Task: estimate the DFT-PBEsol result for Sc5Sb4S (I4/mmm).
Answer: second-order elastic constant C33 182.0 GPa, second-order elastic constant C44 27.65 GPa, ν (Hill average) 0.267, longitudinal acoustic velocity (polycrystalline average) 4.932 km/s, shear sound speed (polycrystalline) 2.780 km/s and Debye temperature from elastic wave velocities 323.6 K

Task: estimate the DFT-HSE06 result for manganese aluminum germanide (MnAl6Ge2) (P-62m) (using the MnAl6Si2 cell parameters).
Answer: second-order elastic constant C33 165.1 GPa, second-order elastic constant C44 74.02 GPa, ν (Hill average) 0.264, longitudinal acoustic velocity (polycrystalline average) 6.825 km/s, shear sound speed (polycrystalline) 3.866 km/s and Debye temperature from elastic wave velocities 517.4 K